Computed values

We ran r2SCAN+rVV10 on HoTbCl₆ (C2) and found that its valence-band hole effective mass at an angle of 3° to the reciprocal axis c* is 0.89 m0, its effective mass of holes at 3° to the a-axis is 4.5 m0 and its hole eff. mass (b direction) is 5.0 m0.
We ran r²SCAN on CsCO₂N₆ (P2₁/c) and found that its effective hole mass 8° away from the [101̄] direction is 3.4 m0 and its effective hole mass 17° away from the [101] direction is 5.0 m0.
When KInSe₂O₆ (Pnma) is calculated with r²SCAN, the effective hole mass parallel to a is 1.6 m0, the effective hole mass along the crystallographic c axis is 7.2 m0 and the hole eff. mass (b direction) is 13 m0.
When Fe₂NaRbBr₈ (C2/m) is calculated with r2SCAN+U+rVV10, the hole eff. mass (b direction) is 1.8 m0, the effective mass of holes normal to the (100) plane is 10 m0 and the effective hole mass along the crystallographic c axis is 31 m0.
We ran r²SCAN on AuZnO₂ (P1̄) and found that its effective hole mass 7° away from the [110] direction is 0.35 m0, its hole effective mass at 28° from the a* axis is 1.3 m0 and its effective hole mass 12° away from the [011] direction is 2.5 m0.
We ran r²SCAN on ThCe₂Sr₃N₆ (C2/m) and found that its effective mass of holes at 15° to the a-axis is 1.0 m0, its hole eff. mass (b direction) is 1.2 m0 and its valence-band hole effective mass at an angle of 15° to the reciprocal axis c* is 1.6 m0.
When high-temperature WLa₂O₆ is calculated with r²SCAN, the effective hole mass along the crystallographic c axis is 5.3 m0 and the effective hole mass parallel to a is 8.3 m0.
We ran r²SCAN on calcium bismuth tantalate (CaBi₂Ta₂O₉) (C2/m) and found that its hole eff. mass (b direction) is 2.3 m0, its effective mass of holes at 3° to the a-axis is 2.3 m0 and its valence-band hole effective mass at an angle of 3° to the reciprocal axis c* is 10 m0.
When Co₂MgPbF₈ (P2/m) is calculated with r2SCAN+U, the effective mass of holes at 13° to the a-axis is 1.9 m0, the valence-band hole effective mass at an angle of 13° to the reciprocal axis c* is 2.1 m0 and the hole eff. mass (b direction) is 3.9 m0.
When Pu₂CdO₈ (C2/m) is calculated with r²SCAN, the effective hole mass along the crystallographic c axis is 2.6 m0, the hole eff. mass (b direction) is 3.6 m0 and the effective mass of holes normal to the (100) plane is 9.7 m0.
We ran r²SCAN on Ca5Si2O8(SO4) (Pnma) and found that its effective hole mass parallel to a is 5.5 m0, its hole eff. mass (b direction) is 10 m0 and its effective hole mass along the crystallographic c axis is 14 m0.
We ran r²SCAN on Ti₃Cu₂O₈ (C2/m) and found that its mh at 23° to [001] is 3.1 m0, its hole effective mass at 23° from the a* axis is 8.5 m0 and its hole eff. mass (b direction) is 20 m0.
We ran r²SCAN on Pd₃BaF₉ (C222₁) and found that its effective hole mass along the crystallographic c axis is 10 m0.
We ran r2SCAN+rVV10 on SmNd₂Rb₃Te₆ (C2/m) and found that its hole eff. mass (b direction) is 0.39 m0, its effective hole mass parallel to a is 0.39 m0 and its out-of-plane hole effective mass (⊥ ab) is 2.3 m0.
We ran r²SCAN on VNa₅O₅ (Pbcm) and found that its effective hole mass along the crystallographic c axis is 25 m0.
When VCrCs₂S₄ (Fddd) is calculated with r2SCAN+rVV10, the effective hole mass parallel to a is 1.1 m0, the hole eff. mass (b direction) is 2.9 m0 and the effective hole mass along the crystallographic c axis is 3.4 m0.
When ZnCaSrP₂ (Cmc2₁) is calculated with r²SCAN, the effective hole mass parallel to a is 0.34 m0, the hole eff. mass (b direction) is 0.86 m0 and the effective hole mass along the crystallographic c axis is 0.93 m0.
When BiCa₂Ba₂PO (I4mm) is calculated with r2SCAN+rVV10, the hole effective mass mh* in the (001) plane is 0.22 m0 and the effective hole mass along the crystallographic c axis is 2.8 m0.
When ScLiOS (P2₁/c) is calculated with r²SCAN, the effective hole mass 2° away from the [101̄] direction is 0.62 m0, the hole eff. mass (b direction) is 2.1 m0 and the [101] hole mass is 5.4 m0.
When ThRb₂O₃ (C2/m) is calculated with r²SCAN, the hole effective mass at 11° from the a* axis is 3.4 m0, the hole eff. mass (b direction) is 3.4 m0 and the mh at 11° to [001] is 5.7 m0.
When GdK₃Cl₆ (R3̄) is calculated with r2SCAN+rVV10, the hole effective mass mh* in the (001) plane is 6.8 m0 and the effective hole mass along the crystallographic c axis is 2.6 m0.
We ran r2SCAN+U+rVV10 on FeCoBrCl₄ (C2/m) and found that its hole eff. mass (b direction) is 19 m0.
When Ca2GeS3 (Immm) is calculated with r²SCAN, the hole eff. mass (b direction) is 0.17 m0, the effective hole mass parallel to a is 3.4 m0 and the effective hole mass along the crystallographic c axis is 4.2 m0.
We ran r²SCAN on calcite-type gallium orthoborate and found that its hole effective mass mh* in the (001) plane is 2.1 m0 and its effective hole mass along the crystallographic c axis is 3.4 m0.